Computed values

ZrO2 + 3.12 at.% Ca (cation basis), orthorhombic Pbca, antipolar, with 1.56% of O sites empty to balance the dopant charge, on a (111) polar-phase template at -2% epitaxial strain, in its own energetically favored orientation, one Zr31CaO63 quasirandom configuration by r²SCAN+rVV10 (remark: not checked against measurements) → theoretical VBM–CBM gap (counting any defect levels) 4.11 eV
Er-substituted wurtzite AlN (41.7% cation-site substitution), relaxed lattice parameters and positions (zero stress), one Al28Er20N48 SQS, no configurational averaging by r2SCAN (remark: the same calculation in r2SCAN+rVV10 missed its lab check) → piezoelectric coupling coefficient kt^2 16.3 %
elemental silicon-I, F_i–Bi_Si complex, charge 0, C3v symmetry, atom: the defect's F, with 1 Si as neighbours by r2SCAN → Einstein frequency along the stiffest axis (all other atoms fixed) 465 1/cm, single-atom vibrational frequency along the axis of intermediate stiffness with all other atoms frozen 264 1/cm, Einstein wavenumber along the softest principal axis (all other atoms fixed) 263 1/cm
sapphire (aluminum(III) oxide), H_i–Mg_Al complex, charge +2, spin 1, about C1 symmetry, nucleus: H with 1 O at 0.99 Å, part of the defect, 2.9 Å from the atom with the most spin by DD-PBE0 on HSE06 geometries → isotropic hyperfine constant a of the ¹H nucleus -0.24 MHz, ¹H dipolar hyperfine coupling T (A∥ = a_iso + 2T) 2.42 MHz, site spin magnetisation (Voronoi-cell integration) 0.001 electrons
Si-C bond breaking by aqueous F⁻ etchant on SiC or SiCO (both represented by the Si(OH)3-CH2SiH3 cluster), plus 2 explicit H2O, etchant conc. 1 M, proceeding associatively by LC-ωPBE-D3(BJ)/SMD//B3LYP-D4 (remark: this method missed its lab check) → Gibbs energy change ΔG for forming the prereaction complex from the separated reactants at 25 °C 5.1 kJ/mol, free energy of the Si–F bond-forming transition state TS1 relative to the isolated reactants at 25 °C 42.4 kJ/mol, relative Gibbs energy of the intermediate adduct (25 °C, separated reactants taken as zero) 35.4 kJ/mol, Gibbs free energy of TS2 (Si–C bond cleavage with H transfer) relative to the separated reactants at 25 °C 135.9 kJ/mol, free energy of the product complex with respect to the isolated reactants at 25 °C -47.9 kJ/mol
rhombohedral yttrium oxide fluoride in R-3m, #166, B_F by G0W0 from r²SCAN + r²SCAN relaxation energies (remark: the host's gap may be too narrow; not converged with the cell's size; not checked against measurements) → (+2/+1) charge transition level above the VBM 4.93 eV
oxygen interstitial defect in a-In-Zn-O, In/Zn = 1/3, at a site where it rests at charge 0 as a peroxide ion, with O bonded to Zn at 1.94 Å, Zn at 2.08 Å, Zn at 2.15 Å, and O bonded to Zn at 1.99 Å, Zn at 2.14 Å, Zn at 2.29 Å, Fermi level at the conduction band minimum, against ½O2 by r2SCAN (remark: a learned potential made the glass; not checked against measurements, and a related check on crystals missed; a single hole may be bound too weakly; one site in one model; includes a lasting rearrangement of the glass; a lower form of another sort isn't counted) → energy required to form the defect in charge state -1 0.57 eV
aqueous conversion of [Hg(C3H4N2)(H2O)5]²⁺ (distorted octahedral, singlet, ligand bound by 1 ring N, protonated at ring N) to [Hg(C3H4N2)(H2O)4]²⁺ (square pyramidal, singlet, ligand bound by 1 ring N, protonated at ring N), balanced by liquid water; ligand, in any protonation state: pyrazole by LC-ωPBE-D3(BJ)/SMD//B3LYP-D4 with no outer waters (remark: not checked against measurements) → standard Gibbs energy change at 25 °C -10.7 kJ/mol